According to DFT-r2SCAN, thallium(I) orthovanadate (Tl3VO4) [R3m, #160] (no spin) has a crystallographic density Dx of 7.76 g/cm³ and a cohesive energy of 4.43 eV/atom.
According to DFT-PBE, GdCu3S3 [P-31m] has a crystallographic density Dx of 5.86 g/cm³, a decomposition energy (negative if stable) of -5 meV atom⁻¹ and a cohesive energy of 4.22 eV/atom. Experimentally, GdCu3S3 (monoclinic) has a density of 5.8 g/cm³ (X-ray).